formula & space group & case & functional & result \\
\hline
ReTeSe & F-43m & - & r2SCAN+rVV10 & density 9.75 g/cm³; cohesive energy 4.71 eV/atom \\
TlBi(PO4)2 & C2/m & - & r2SCAN+rVV10 & formation energy -1.9 eV/atom \\
Ac3Mg3Ni2Zn & P-62m & (21-30) face, no spin & r²SCAN & surface energy 0.8 J/m2 \\
Na3ErCl6 & C2/m & - & r²SCAN & formation energy -2.3 eV/atom \\
TlCdAsS3 & Cmce & (001) face & DD-RSH-CAM, with the vacuum from r2SCAN+rVV10 & ionisation energy by DD-RSH-CAM 5.04 eV; electron affinity by DD-RSH-CAM 2.39 eV \\
C in Si(001) at −1.5% strain under Sb at Δμ = −0.45 eV & - & - & VASP (PBE) & surface energy 0.801 J/m²; clearing potential -0.863 eV; distance to a phase boundary 0.41 eV; segregation energy 0.218 eV \\
Rh2(fumarate)(terephthalate)(dabco) & - & - & our DFT code (PBE-D4) & binding of CF4 21.9 kJ/mol; binding of NF3 16.9 kJ/mol; density 1.03 g/cm³; largest sphere that passes 5.6 Å \\
Li3Ba4SiP2 & Pm & - & r²SCAN & density 3.41 g/cm³; cohesive energy 3.20 eV/atom \\